Relaxed structures from a DFT study of these cases:
- bis(ethylcyclopentadienyl)ruthenium adsorbed on a full inhibitor layer of 3-hexyne (bound by hexyne + H* → C6H11*; 2.8 per nm²) on Cu2O(100) with 5.6 bridging OH per nm² (a model of copper's native oxide)
- the reaction Ru(EtCp)2 → C14H17Ru* + H* (by C-H scission, and then H2O leaves to the gas; Ru(EtCp)2 = bis(ethylcyclopentadienyl)ruthenium) at a full inhibitor layer of 3-hexyne (bound by hexyne + H* → C6H11*; 2.8 per nm²) on Cu2O(100) with 5.6 bridging OH per nm² (a model of copper's native oxide)
- the reaction O-[C6H11]* + Ru(EtCp)2 → O-Ru(EtCp)* + [C6H11]EtCp (Ru(EtCp)2 = bis(ethylcyclopentadienyl)ruthenium) at a full inhibitor layer of 3-hexyne (bound by hexyne + H* → C6H11*; 2.8 per nm²) on Cu2O(100) with 5.6 bridging OH per nm² (a model of copper's native oxide)
- bis(ethylcyclopentadienyl)ruthenium adsorbed on a full inhibitor layer of 3-hexyne (bound by hexyne + H* → C6H11*; 2.8 per nm²), less one molecule per cell, on Cu2O(100) with 5.6 bridging OH per nm² (a model of copper's native oxide)
- the reaction Ru(EtCp)2 → C14H17Ru* + H* (by C-H scission, and then H2O leaves to the gas; Ru(EtCp)2 = bis(ethylcyclopentadienyl)ruthenium) at a full inhibitor layer of 3-hexyne (bound by hexyne + H* → C6H11*; 2.8 per nm²), less one molecule per cell, on Cu2O(100) with 5.6 bridging OH per nm² (a model of copper's native oxide)
- the reaction O-[C6H11]* + Ru(EtCp)2 → O-Ru(EtCp)* + [C6H11]EtCp (Ru(EtCp)2 = bis(ethylcyclopentadienyl)ruthenium) at a full inhibitor layer of 3-hexyne (bound by hexyne + H* → C6H11*; 2.8 per nm²), less one molecule per cell, on Cu2O(100) with 5.6 bridging OH per nm² (a model of copper's native oxide)

They can include metastable forms and reference structures, such as a clean host or a free molecule. Learned potentials proposed many of the starting structures, and made any amorphous part.

A slab (C32Cu64H64O40Ru), relaxed in r2SCAN+rVV10 with the first 56 atoms held:
201
Lattice="11.9648 0 0 0 11.9648 0 0 0 30" pbc="T T F"
H 2.984 0.804 6.008
H 8.967 0.816 6.012
H 5.975 3.802 6.002
H 11.955 3.81 6.005
H 2.991 6.791 6.003
H 8.97 6.787 6
H 5.982 9.79 6.003
H 11.963 9.783 6.015
O 5.976 2.989 6.521
O 11.957 2.994 6.521
O 2.989 5.976 6.522
O 8.971 5.975 6.521
O 5.98 8.975 6.521
O 11.962 8.967 6.53
O 2.984 11.954 6.526
O 8.966 11.963 6.525
Cu 1.565 0.014 7.71
Cu 4.402 0.014 7.711
Cu 7.549 0.019 7.712
Cu 10.384 0.017 7.71
Cu 1.411 3.013 7.706
Cu 4.558 3.011 7.706
Cu 7.394 3.013 7.707
Cu 10.54 3.014 7.707
Cu 1.57 6.001 7.707
Cu 4.406 5.999 7.709
Cu 7.552 5.999 7.706
Cu 10.388 6.001 7.708
Cu 1.416 8.988 7.714
Cu 4.563 8.997 7.707
Cu 7.397 8.995 7.708
Cu 10.542 8.988 7.713
O 5.975 0.001 8.656
O 2.984 2.989 8.651
O 8.967 2.991 8.653
O 5.98 5.982 8.652
O 11.962 5.983 8.652
O 2.992 8.972 8.655
O 8.968 8.971 8.656
O 11.957 11.963 8.655
Cu 2.983 1.487 9.713
Cu 5.978 1.505 9.71
Cu 8.969 1.488 9.714
Cu 11.959 1.503 9.708
Cu 2.985 4.491 9.708
Cu 5.98 4.481 9.716
Cu 8.97 4.493 9.71
Cu 11.96 4.482 9.714
Cu 2.989 7.469 9.715
Cu 5.978 7.486 9.708
Cu 8.969 7.469 9.718
Cu 11.961 7.485 9.71
Cu 2.986 10.476 9.71
Cu 5.977 10.463 9.717
Cu 8.969 10.476 9.71
Cu 11.958 10.46 9.715
O 2.968 0.001 10.812
O 0.02 2.989 10.775
O 6.025 2.988 10.784
O 2.995 5.982 10.786
O 8.956 5.978 10.796
O 0.047 8.968 10.794
O 5.945 8.967 10.792
O 8.916 11.962 10.784
Cu 1.537 3.024 11.807
Cu 10.485 2.987 11.828
Cu 7.469 8.915 11.821
Cu 10.417 11.889 11.841
Cu 4.459 0.007 11.881
Cu 4.554 2.968 11.87
Cu 7.513 2.987 11.86
Cu 4.456 5.942 11.894
Cu 7.461 5.927 11.875
Cu 1.514 5.98 11.868
Cu 10.455 5.982 11.869
Cu 10.516 8.913 11.865
Cu 1.505 9.043 11.917
Cu 4.474 9.02 11.899
Cu 1.469 11.943 11.875
Cu 7.419 11.957 11.858
O 9.015 3.003 12.917
O 3.037 3.056 12.877
O 5.955 5.835 12.941
O 0.009 5.972 12.915
O 8.979 8.886 12.867
O 11.916 11.822 12.902
O 5.941 0.014 12.96
O 2.995 9.13 12.99
Cu 8.863 10.516 13.735
Cu 8.932 1.388 13.801
Cu 11.694 1.475 13.769
Cu 11.873 4.389 13.837
Cu 2.937 4.626 13.829
Cu 6.136 7.411 13.85
Cu 2.89 7.507 13.847
Cu 0.146 7.569 13.827
Cu 6.089 10.336 13.812
Cu 6.22 1.568 13.911
Cu 6.176 4.31 13.942
Cu 8.98 4.559 13.895
Cu 8.931 7.335 13.867
Cu 11.853 10.277 13.895
Cu 2.402 1.773 14.005
Cu 3.438 10.46 14.223
O 11.582 2.934 14.925
O 6.351 8.875 14.942
O 2.853 6.054 15.021
O 8.725 11.916 14.952
O 8.874 5.95 15.102
O 0.168 8.918 15.132
H 4.248 0.608 15.158
O 6.263 2.927 15.173
O 1.742 0.776 15.408
H 9.635 9.48 15.509
H 0.278 2.786 15.614
H 5.672 8.824 15.628
H 9.435 11.894 15.608
H 7.089 2.946 15.676
H 9.668 5.982 15.651
C 3.849 11.694 15.69
H 4.463 4.192 16.026
C 2.476 11.878 16.012
H 9.484 2.537 16.108
H 0.034 5.819 16.177
C 3.553 6.093 16.193
H 3.583 8.168 16.207
C 11.358 8.549 16.209
H 1.916 3.902 16.259
C 10.067 8.89 16.32
H 5.761 10.918 16.259
H 11.714 11.49 16.533
C 3.905 7.269 16.744
C 4.817 11.185 16.745
C 3.855 4.742 16.758
H 1.794 10.044 16.831
H 1.219 7.851 17.031
C 2.619 3.911 17.099
H 7.019 5.041 17.075
H 8.43 7.777 17.096
H 7.79 10.194 17.075
C 1.797 11.101 17.116
C 9.594 2.277 17.152
C 11.775 6.239 17.166
C 0.15 7.727 17.217
H 4.442 10.267 17.211
H 5.528 1.172 17.336
H 2.898 2.876 17.311
H 10.722 6.055 17.397
C 9.138 8.546 17.436
C 0.384 11.574 17.418
H 8.026 0.717 17.488
H 4.474 4.854 17.646
H 0.369 0.653 17.735
C 5.113 0.276 17.807
H 11.29 3.591 17.771
C 8.836 1.311 17.882
H 0.401 5.686 17.898
H 5.416 8.206 17.921
C 8.342 9.758 17.912
C 10.569 2.832 18.034
H 2.101 4.317 17.969
H 2.424 11.164 18.012
C 7.189 4.795 18.115
C 4.598 7.485 18.053
H 11.913 8.108 18.224
H 11.902 10.967 18.207
H 4.208 0.571 18.346
H 9.694 8.116 18.275
H 9.006 10.527 18.311
H 5.079 6.566 18.396
H 5.682 3.193 18.54
H 5.836 11.877 18.54
H 8.861 6.17 18.675
H 7.624 9.483 18.689
Ru 8.574 3.263 18.806
H 3.158 8.925 18.825
C 6.478 3.828 18.897
C 8.169 5.397 18.962
C 3.655 8.004 19.142
C 9.351 1.273 19.216
C 10.425 2.216 19.32
H 2.874 7.269 19.352
H 0.647 3.967 19.748
H 9.004 0.633 20.015
H 4.193 8.211 20.069
C 7.013 3.83 20.227
C 8.061 4.804 20.256
H 4.975 1.882 20.438
H 6.552 1.099 20.496
H 0.115 1.668 20.524
C 11.29 2.431 20.521
H 11.163 4.592 20.536
C 11.927 3.813 20.584
C 5.862 1.73 21.057
H 8.656 5.053 21.123
H 10.692 2.251 21.42
C 6.521 3.056 21.409
H 0.536 3.94 21.504
H 5.551 1.195 21.955
H 5.805 3.68 21.959
H 7.361 2.888 22.09

A slab (C32Cu64H64O40Ru), relaxed in r2SCAN+rVV10 with the first 56 atoms held:
201
Lattice="11.9648 0 0 0 11.9648 0 0 0 30" pbc="T T F"
H 2.984 0.804 6.008
H 8.967 0.816 6.012
H 5.975 3.802 6.002
H 11.955 3.81 6.005
H 2.991 6.791 6.003
H 8.97 6.787 6
H 5.982 9.79 6.003
H 11.963 9.783 6.015
O 5.976 2.989 6.521
O 11.957 2.994 6.521
O 2.989 5.976 6.522
O 8.971 5.975 6.521
O 5.98 8.975 6.521
O 11.962 8.967 6.53
O 2.984 11.954 6.526
O 8.966 11.963 6.525
Cu 1.565 0.014 7.71
Cu 4.402 0.014 7.711
Cu 7.549 0.019 7.712
Cu 10.384 0.017 7.71
Cu 1.411 3.013 7.706
Cu 4.558 3.011 7.706
Cu 7.394 3.013 7.707
Cu 10.54 3.014 7.707
Cu 1.57 6.001 7.707
Cu 4.406 5.999 7.709
Cu 7.552 5.999 7.706
Cu 10.388 6.001 7.708
Cu 1.416 8.988 7.714
Cu 4.563 8.997 7.707
Cu 7.397 8.995 7.708
Cu 10.542 8.988 7.713
O 5.975 0.001 8.656
O 2.984 2.989 8.651
O 8.967 2.991 8.653
O 5.98 5.982 8.652
O 11.962 5.983 8.652
O 2.992 8.972 8.655
O 8.968 8.971 8.656
O 11.957 11.963 8.655
Cu 2.983 1.487 9.713
Cu 5.978 1.505 9.71
Cu 8.969 1.488 9.714
Cu 11.959 1.503 9.708
Cu 2.985 4.491 9.708
Cu 5.98 4.481 9.716
Cu 8.97 4.493 9.71
Cu 11.96 4.482 9.714
Cu 2.989 7.469 9.715
Cu 5.978 7.486 9.708
Cu 8.969 7.469 9.718
Cu 11.961 7.485 9.71
Cu 2.986 10.476 9.71
Cu 5.977 10.463 9.717
Cu 8.969 10.476 9.71
Cu 11.958 10.46 9.715
O 2.97 0 10.81
O 0.04 2.989 10.778
O 5.999 2.989 10.787
O 3.002 5.982 10.784
O 8.946 5.979 10.795
O 0.066 8.967 10.796
O 5.922 8.967 10.794
O 8.926 11.962 10.781
Cu 7.425 0.003 11.845
Cu 1.541 2.991 11.838
Cu 7.501 2.999 11.848
Cu 10.5 2.996 11.825
Cu 10.457 5.969 11.848
Cu 7.458 8.924 11.808
Cu 10.521 8.921 11.844
Cu 10.43 11.908 11.83
Cu 4.462 0.017 11.878
Cu 4.537 2.953 11.889
Cu 4.455 5.93 11.899
Cu 7.448 5.924 11.87
Cu 1.522 5.967 11.862
Cu 4.457 9.038 11.913
Cu 1.511 9.065 11.935
Cu 1.469 11.953 11.869
O 8.98 8.899 12.841
O 5.951 0.036 12.944
O 3.032 3.001 12.923
O 9.014 3.029 12.893
O 5.95 5.828 12.948
O 0.012 5.935 12.893
O 11.919 11.857 12.901
O 2.989 9.166 13.024
Cu 8.943 1.413 13.772
Cu 11.733 1.501 13.787
Cu 11.9 4.367 13.844
Cu 2.914 4.602 13.823
Cu 6.148 7.41 13.839
Cu 0.057 7.508 13.838
Cu 2.886 7.528 13.849
Cu 6.123 10.359 13.79
Cu 8.918 10.491 13.762
Cu 6.235 1.59 13.894
Cu 8.999 4.578 13.88
Cu 8.977 7.373 13.865
Cu 11.795 10.313 13.889
Cu 2.45 1.659 14.017
Cu 6.185 4.314 13.957
Cu 3.55 10.444 14.27
O 6.414 8.888 14.892
O 8.787 11.934 14.92
O 11.646 2.934 14.974
O 2.846 6.054 14.992
O 8.928 5.981 15.079
O 0.058 8.898 15.068
H 4.379 0.607 15.202
O 6.296 2.928 15.179
O 1.841 0.58 15.38
H 0.386 2.796 15.621
H 7.142 2.931 15.65
H 9.719 5.989 15.632
H 5.799 8.853 15.636
H 9.51 11.96 15.561
C 4.026 11.676 15.734
H 9.856 9.971 15.948
H 4.289 4.092 16.033
C 2.635 11.733 16.002
H 9.765 2.259 16.175
H 11.684 5.826 16.155
C 3.54 6.065 16.168
H 3.697 8.137 16.199
H 1.705 4.102 16.32
C 11.442 8.681 16.295
H 5.999 11.068 16.278
H 1.424 10.093 16.538
C 3.961 7.214 16.724
C 10.331 9.318 16.679
C 3.738 4.706 16.76
H 1.265 7.642 16.789
C 5.021 11.174 16.763
H 7.651 5.143 16.862
C 2.432 4.001 17.13
C 11.585 6.295 17.143
C 0.234 7.695 17.146
H 4.749 10.175 17.119
C 1.967 10.887 17.056
C 9.754 2.002 17.225
H 0.189 0.142 17.287
H 2.602 2.936 17.31
H 8.049 7.877 17.323
H 7.648 9.585 17.257
H 8.09 0.513 17.411
H 10.528 6.329 17.419
H 5.508 1.138 17.607
H 4.372 4.789 17.64
H 5.892 3.271 17.695
H 2.721 10.403 17.679
C 8.168 8.828 17.849
C 8.879 1.082 17.883
C 7.528 4.781 17.874
H 0.123 5.642 17.857
C 0.98 11.685 17.906
C 5.165 0.159 17.95
H 11.427 3.258 18.024
H 1.993 4.438 18.029
H 5.312 8.216 18.029
C 9.645 9.195 18.001
C 4.648 7.346 18.052
C 10.64 2.54 18.207
H 5.304 6.49 18.236
H 0.274 8.068 18.173
C 6.589 3.8 18.324
H 1.474 0.545 18.428
H 4.211 0.296 18.466
H 9.714 10.152 18.538
H 10.149 8.455 18.63
Ru 8.589 3.069 18.721
H 0.514 11.038 18.651
H 5.895 11.75 18.674
H 7.677 8.749 18.822
C 8.274 5.213 19.014
H 9.055 5.958 19.019
H 3.01 8.356 19.071
C 3.67 7.498 19.22
C 9.231 1.056 19.267
H 3.038 6.61 19.305
C 10.325 1.959 19.477
C 6.74 3.627 19.737
H 8.747 0.46 20.027
H 3.997 3.729 20.037
H 5.644 1.846 20.117
C 7.788 4.509 20.157
H 4.198 7.634 20.167
C 5.868 2.792 20.616
C 11.077 2.189 20.749
H 11.473 3.209 20.74
H 11.951 1.524 20.761
C 4.56 3.517 20.949
H 8.138 4.628 21.172
H 4.759 4.469 21.445
H 6.406 2.545 21.536
H 3.928 2.914 21.604
C 10.255 1.959 22.01
H 9.363 2.588 22.005
H 9.929 0.92 22.087
H 10.837 2.188 22.903

A slab (C18Cu64H46O40), relaxed in r2SCAN+rVV10 with the first 56 atoms held:
168
Lattice="11.9648 0 0 0 11.9648 0 0 0 27.5" pbc="T T F"
H 2.984 0.804 6.008
H 8.967 0.816 6.012
H 5.975 3.802 6.002
H 11.955 3.81 6.005
H 2.991 6.791 6.003
H 8.97 6.787 6
H 5.982 9.79 6.003
H 11.963 9.783 6.015
O 5.976 2.989 6.521
O 11.957 2.994 6.521
O 2.989 5.976 6.522
O 8.971 5.975 6.521
O 5.98 8.975 6.521
O 11.962 8.967 6.53
O 2.984 11.954 6.526
O 8.966 11.963 6.525
Cu 1.565 0.014 7.71
Cu 4.402 0.014 7.711
Cu 7.549 0.019 7.711
Cu 10.384 0.017 7.71
Cu 1.411 3.013 7.706
Cu 4.558 3.011 7.706
Cu 7.394 3.013 7.707
Cu 10.54 3.014 7.707
Cu 1.57 6.001 7.706
Cu 4.406 5.999 7.708
Cu 7.552 5.999 7.706
Cu 10.388 6.001 7.708
Cu 1.416 8.988 7.714
Cu 4.563 8.997 7.706
Cu 7.397 8.995 7.708
Cu 10.542 8.988 7.713
O 5.975 0.001 8.656
O 2.984 2.989 8.651
O 8.967 2.991 8.653
O 5.98 5.982 8.652
O 11.962 5.983 8.652
O 2.992 8.972 8.655
O 8.968 8.971 8.656
O 11.957 11.963 8.655
Cu 2.983 1.487 9.713
Cu 5.978 1.505 9.71
Cu 8.969 1.488 9.714
Cu 11.959 1.503 9.708
Cu 2.985 4.491 9.708
Cu 5.98 4.481 9.716
Cu 8.97 4.493 9.71
Cu 11.96 4.482 9.714
Cu 2.989 7.469 9.715
Cu 5.978 7.486 9.708
Cu 8.969 7.469 9.718
Cu 11.961 7.485 9.71
Cu 2.986 10.476 9.71
Cu 5.977 10.463 9.717
Cu 8.969 10.476 9.71
Cu 11.958 10.46 9.715
O 2.939 0.001 10.81
O 0.016 2.988 10.778
O 6.004 2.989 10.78
O 2.973 5.982 10.786
O 8.992 5.979 10.795
O 0.062 8.966 10.795
O 5.94 8.967 10.793
O 8.958 11.962 10.788
Cu 1.523 3.02 11.821
Cu 7.51 2.983 11.831
Cu 10.488 2.97 11.84
Cu 7.479 5.956 11.849
Cu 7.477 8.943 11.812
Cu 7.445 11.943 11.839
Cu 4.448 11.954 11.848
Cu 4.537 2.963 11.873
Cu 1.511 5.945 11.894
Cu 4.448 5.976 11.873
Cu 10.484 5.962 11.881
Cu 10.532 8.932 11.868
Cu 1.511 9.041 11.932
Cu 4.469 9.02 11.907
Cu 1.457 11.948 11.898
Cu 10.446 11.9 11.867
O 9 2.986 12.905
O 3.023 3.052 12.889
O 5.961 5.902 12.898
O 8.99 8.951 12.86
O 5.941 11.945 12.906
O 0.02 5.893 12.956
O 2.996 9.136 13.011
O 11.927 11.839 12.958
Cu 8.939 1.398 13.838
Cu 11.67 1.48 13.845
Cu 6.198 1.555 13.82
Cu 3.004 4.619 13.848
Cu 8.946 7.382 13.829
Cu 0.168 7.518 13.822
Cu 6.158 7.459 13.836
Cu 6.102 10.335 13.808
Cu 8.872 10.564 13.763
Cu 6.158 4.346 13.852
Cu 11.808 4.319 13.895
Cu 8.984 4.559 13.857
Cu 2.929 7.505 13.86
Cu 11.877 10.265 13.91
Cu 2.38 1.803 14.046
Cu 3.454 10.47 14.237
O 11.485 2.904 15.044
O 2.957 6.05 15.035
O 8.891 5.975 15.034
O 6.396 8.9 14.958
O 8.753 11.945 15.013
H 4.253 0.641 15.136
O 6.281 2.937 15.051
O 0.186 8.877 15.118
O 1.755 0.785 15.45
H 7.154 2.948 15.467
H 9.684 9.497 15.536
H 9.684 6.016 15.584
H 5.72 8.843 15.646
H 9.501 11.906 15.623
H 0.215 2.79 15.706
C 3.882 11.725 15.686
H 4.522 4.167 15.979
C 2.512 11.889 16.029
H 11.836 5.734 16.135
C 3.687 6.098 16.189
H 3.672 8.172 16.206
C 11.38 8.498 16.196
H 5.819 10.993 16.24
C 10.104 8.88 16.333
H 2.01 3.961 16.394
H 11.773 11.38 16.534
C 4.028 7.28 16.732
C 4.879 11.258 16.735
C 4.001 4.746 16.751
H 1.226 7.682 16.944
H 1.91 10.031 16.872
C 11.679 6.161 17.133
H 8.438 7.826 17.137
H 7.877 10.262 17.093
C 1.863 11.092 17.139
C 2.756 3.975 17.195
C 0.159 7.623 17.172
H 4.527 10.348 17.233
H 5.543 1.282 17.256
H 3.01 2.941 17.436
H 10.623 6.061 17.399
C 0.427 11.502 17.426
C 9.176 8.571 17.464
H 4.697 4.837 17.585
H 0.369 0.582 17.735
C 5.176 0.385 17.763
H 0.289 5.555 17.836
H 5.533 8.261 17.883
C 8.427 9.822 17.928
C 4.745 7.509 18.026
H 2.48 11.2 18.037
H 2.3 4.437 18.073
H 0.023 8.015 18.186
H 0.004 10.879 18.215
H 4.281 0.665 18.325
H 5.263 6.602 18.345
H 9.721 8.126 18.301
H 9.12 10.577 18.307
H 5.938 0.062 18.477
H 7.714 9.587 18.722
H 3.271 8.886 18.838
C 3.809 7.984 19.14
H 3.062 7.219 19.363
H 4.358 8.21 20.057

A slab (C18Cu64H46O40), relaxed in r2SCAN+rVV10 with the first 56 atoms held:
168
Lattice="11.9648 0 0 0 11.9648 0 0 0 27.5" pbc="T T F"
H 2.984 0.804 6.008
H 8.967 0.816 6.012
H 5.975 3.802 6.002
H 11.955 3.81 6.005
H 2.991 6.791 6.003
H 8.97 6.787 6
H 5.982 9.79 6.003
H 11.963 9.783 6.015
O 5.976 2.989 6.521
O 11.957 2.994 6.521
O 2.989 5.976 6.522
O 8.971 5.975 6.521
O 5.98 8.975 6.521
O 11.962 8.967 6.53
O 2.984 11.954 6.526
O 8.966 11.963 6.525
Cu 1.565 0.014 7.71
Cu 4.402 0.014 7.711
Cu 7.549 0.019 7.711
Cu 10.384 0.017 7.71
Cu 1.411 3.013 7.706
Cu 4.558 3.011 7.706
Cu 7.394 3.013 7.707
Cu 10.54 3.014 7.707
Cu 1.57 6.001 7.706
Cu 4.406 5.999 7.708
Cu 7.552 5.999 7.706
Cu 10.388 6.001 7.708
Cu 1.416 8.988 7.714
Cu 4.563 8.997 7.706
Cu 7.397 8.995 7.708
Cu 10.542 8.988 7.713
O 5.975 0.001 8.656
O 2.984 2.989 8.651
O 8.967 2.991 8.653
O 5.98 5.982 8.652
O 11.962 5.983 8.652
O 2.992 8.972 8.655
O 8.968 8.971 8.656
O 11.957 11.963 8.655
Cu 2.983 1.487 9.713
Cu 5.978 1.505 9.71
Cu 8.969 1.488 9.714
Cu 11.959 1.503 9.708
Cu 2.985 4.491 9.708
Cu 5.98 4.481 9.716
Cu 8.97 4.493 9.71
Cu 11.96 4.482 9.714
Cu 2.989 7.469 9.715
Cu 5.978 7.486 9.708
Cu 8.969 7.469 9.718
Cu 11.961 7.485 9.71
Cu 2.986 10.476 9.71
Cu 5.977 10.463 9.717
Cu 8.969 10.476 9.71
Cu 11.958 10.46 9.715
O 0.023 2.989 10.779
O 5.985 2.99 10.786
O 2.978 5.981 10.782
O 8.968 5.98 10.797
O 0.084 8.967 10.794
O 5.927 8.968 10.798
O 2.957 11.962 10.806
O 8.945 11.962 10.781
Cu 1.524 2.975 11.838
Cu 7.501 3.017 11.825
Cu 10.49 3.004 11.837
Cu 7.452 5.958 11.85
Cu 7.472 8.932 11.806
Cu 10.541 8.928 11.845
Cu 10.443 11.927 11.838
Cu 7.433 11.956 11.826
Cu 1.456 0.004 11.865
Cu 4.522 2.933 11.89
Cu 1.515 5.93 11.882
Cu 4.435 5.961 11.888
Cu 10.47 5.951 11.869
Cu 4.464 9.006 11.925
Cu 4.457 11.959 11.856
Cu 1.514 9.041 11.956
O 8.998 8.903 12.839
O 5.948 0.013 12.915
O 3.013 2.947 12.923
O 8.996 3.06 12.896
O 0.016 5.879 12.927
O 5.941 5.907 12.921
O 11.922 11.91 12.918
O 2.995 9.094 13.046
Cu 8.95 1.449 13.786
Cu 11.686 1.53 13.843
Cu 6.231 1.597 13.815
Cu 2.949 4.557 13.805
Cu 0.003 7.484 13.821
Cu 6.159 7.474 13.844
Cu 6.154 10.347 13.78
Cu 8.957 10.484 13.781
Cu 11.816 4.342 13.915
Cu 6.163 4.356 13.877
Cu 8.953 4.611 13.885
Cu 8.966 7.371 13.855
Cu 2.942 7.465 13.893
Cu 11.81 10.354 13.887
Cu 2.384 1.608 14.001
Cu 3.58 10.386 14.265
O 6.457 8.921 14.95
O 8.916 11.953 14.914
O 2.954 5.978 15.016
O 11.894 8.895 15.03
H 4.317 0.622 15.096
O 11.497 2.93 15.057
O 6.346 2.954 15.082
O 8.93 6.002 15.105
O 1.801 0.458 15.323
H 7.249 2.972 15.428
H 8.1 11.923 15.429
H 8.077 6.042 15.558
H 5.789 8.917 15.647
H 0.215 2.83 15.732
C 4.037 11.69 15.67
H 4.272 3.872 15.878
C 2.645 11.653 15.937
H 11.325 6.622 16.032
C 3.751 5.909 16.126
H 4.011 7.959 16.164
C 11.168 8.737 16.189
H 10.508 10.711 16.184
H 6.042 11.202 16.223
H 1.757 4.139 16.407
H 1.329 10.094 16.475
C 3.874 4.518 16.671
C 4.289 7.02 16.654
C 10.5 9.766 16.725
C 5.075 11.346 16.719
C 11.349 7.389 16.818
H 1.551 7.5 16.925
C 2.03 10.763 16.981
H 7.791 9.665 17.07
C 2.535 3.953 17.153
H 4.853 10.392 17.212
H 5.439 1.442 17.266
H 2.607 2.875 17.316
H 2.794 10.138 17.446
H 4.607 4.488 17.478
H 10.508 7.165 17.475
H 8.298 11.295 17.534
H 0.47 0.18 17.567
C 0.703 7.306 17.584
H 5.957 7.802 17.725
C 5.21 0.493 17.76
C 8.304 10.245 17.841
C 5.107 7.13 17.902
H 0.841 6.314 18.017
C 9.741 9.75 18.013
C 1.268 11.568 18.035
H 2.22 4.425 18.085
H 5.545 6.163 18.158
H 4.278 0.622 18.314
H 0.727 8.04 18.394
H 9.732 8.746 18.443
H 6.005 0.276 18.476
H 1.926 0.293 18.569
H 7.739 10.172 18.773
H 10.244 10.39 18.751
H 0.818 10.893 18.765
H 3.867 8.634 18.871
C 4.304 7.657 19.095
H 3.479 6.981 19.331
H 4.931 7.765 19.982
